monoclinic Ba2 Ce1 O6 Sb1 (space group C2/m) | r2SCAN+U | frequency of the highest phonon mode 728 cm⁻¹ | centroid of the phonon DOS 278 cm⁻¹ | Debye characteristic temperature from the first moment of the phonon spectrum 533 K | widest gap in the phonon density of states 86 cm⁻¹ | zero-point energy 51.7 meV/atom | constant-volume specific heat capacity at 298 K 0.328 J/g·K
tetragonal Co2 Ga1 Nb2 Sb1 (space group I-42d), valence-band holes | HSE06 with spin–orbit coupling | (PF/τ)_max (300 K) 11 ×10¹⁰ W/(m K² s) | (PF/τ)_max (600 K) 32 ×10¹⁰ W/(m K² s) | (PF/τ)_max (900 K) 49 ×10¹⁰ W/(m K² s)
tetragonal Pd4 Sb4 Ti3 (space group I-42m), valence-band holes | r2SCAN with spin–orbit coupling (remark: The undoped crystal's own electrons and holes change the coefficient by 10 μV/K or more up to 10¹⁸ per cm³ at 600 K and up to 10¹⁹ at 900 K, and the second set's often at heavier doping and lower temperature too. Those values hang on the gap, and on giving electrons and holes the same relaxation time) | S (300 K, doping 1e+18 cm⁻³) 628 μV/K | S (300 K, doping 1e+19 cm⁻³) 431 μV/K | S (300 K, doping 1e+20 cm⁻³) 241 μV/K | S (300 K, doping 1e+21 cm⁻³) 93 μV/K
triclinic Ca1 O7 P2 V1 (space group P-1) | r2SCAN+U | average Ca vibrational frequency ωav 197 cm⁻¹ | average V vibrational frequency ωav 241 cm⁻¹ | average P vibrational frequency ωav 647 cm⁻¹ | average O vibrational frequency ωav 524 cm⁻¹
trigonal Al2 Mo1 O9 Sr3 (space group P-3m1), n-type carriers | r2SCAN with spin–orbit coupling | S (900 K, doping 1e+18 cm⁻³) -821 μV/K | S (900 K, doping 1e+19 cm⁻³) -624 μV/K | S (900 K, doping 1e+20 cm⁻³) -426 μV/K | S (900 K, doping 1e+21 cm⁻³) -228 μV/K
CaSnF6 (space group R-3), electrons | HSE06 with spin–orbit coupling | S (600 K, doping 1e+18 cm⁻³) -540 μV/K | S (600 K, doping 1e+19 cm⁻³) -343 μV/K | S (600 K, doping 1e+20 cm⁻³) -160 μV/K | S (600 K, doping 1e+21 cm⁻³) -44 μV/K
orthorhombic Ca1 O5 Ti2 (space group Pmmn) | DFT (r2SCAN) | nearest-neighbour bond length d(Ti–O) 1.71 Å | nearest-neighbour bond length d(Ca–O) 2.40 Å
orthorhombic Ca1 O4 Sr3 (space group Cmmm), valence-band holes | HSE06 with spin–orbit coupling | S (900 K, doping 1e+18 cm⁻³) 874 μV/K | S (900 K, doping 1e+19 cm⁻³) 675 μV/K | S (900 K, doping 1e+20 cm⁻³) 477 μV/K | S (900 K, doping 1e+21 cm⁻³) 284 μV/K
GeSiS4 (space group I-4), at 300 K | DFT (r2SCAN) | frequency at 50% cumulative lattice thermal conductivity 57 cm⁻¹ | frequency at 90% cumulative lattice thermal conductivity 122 cm⁻¹
dhcp Au | DFT (r2SCAN) | ρa(300 K) 3.1 μΩ·cm | resistivity ρc at T = 300 K 3.5 μΩ·cm [expt.: Au (fcc, Fm-3m): resistivity 2.22 μΩ cm, resistivity 2.4 μΩ cm (293 K)]
orthorhombic S4 Sc2 Sr1 (space group Pnma) | DFT (r2SCAN) | nearest-neighbour bond length d(Sc–S) 2.55 Å | nearest-neighbour bond length d(Sr–S) 3.02 Å
DyCr4Al8 (space group I4/mmm) | DFT (r2SCAN) | frequency of the highest phonon mode 413 cm⁻¹ | centroid of the phonon DOS 236 cm⁻¹ | Debye characteristic temperature from the first moment of the phonon spectrum 452 K | widest gap in the phonon density of states 0 cm⁻¹ | zero-point energy 43.8 meV/atom | constant-volume specific heat capacity at 298 K 0.492 J/g·K